Q: What does revPBE+D3(BJ)+SOC give for Cd substituting for Mg (site 3 of 3) in Mg5Al3 (space group C2) (20% Cd)?
A: The density of states within about 0.4 eV of the Fermi level is 0.402 states/eV per atom.

Q: What does DFT (PBE) give for CSi5 (space group P3m1, #156) (remark: doubtful)?
A: The density of states within about 0.4 eV of the Fermi level is 0.103 states/eV per atom.